orthorhombic MnAs in Pnma, no. 62, (1 0 0) facet, t_film = 8.1 Å by PBE → net magnetization 1.37 μB per atom
Sr2HfTiO6 in I4/m, (100) surface, 5.7 Å film by PBE → surface formation energy 0.88 J m⁻²
WSeTe in P-3m1 by GLLB-SC → electron effective mass m* 0.73 m₀
GaN, (110)-oriented film, ≈10 Å thick, Ga → Sc substitution at the outermost Ga sites by PBEsol → ionization potential (IP) 3.22 eV
M'-type YTaO4, (0 1 0) facet, t_film = 5.4 Å by vdW-DF2 → electron affinity χ 3.15 eV
BiSb3Se2Te4, neutral Sb-on-Se antisite (next to 1 Bi and 5 Sb) in a sheet, 20-atom cell by revPBE (remark: doubtful) → net magnetic moment of the simulation cell (spin only) 0.333 Bohr magnetons, maximum local spin moment 0.119 Bohr magnetons
HfTiSi4 in Amm2 by PBE → cell parameter a 3.618 Å, b 3.613 Å, c-axis lattice parameter 14.13 Å, crystal density 6.091 g/cm3, ⟨d_NN⟩ 2.538 Å, smallest interatomic separation 2.410 Å
δ-GaSe in P63mc, no. 186, Si dopant on a Ga site (SiGa) (site 1 of 4), dopant: Si, 12.5% by rev-vdW-DF2 (remark: doubtful) → net magnetic moment of the simulation cell (spin only) 0.173 Bohr magnetons, maximum local spin moment 0.020 Bohr magnetons